Crystal  Symmetry  Theory  Remark  Mixing energy relative to ZnSiAs2 and MgSiAs2 in the I-42d structure [meV atom⁻¹]
ordered Mg0.5Zn0.5SiAs2  I-4, #82  r²SCAN  doubtful: it includes the strain energy of another functional's geometry  14.24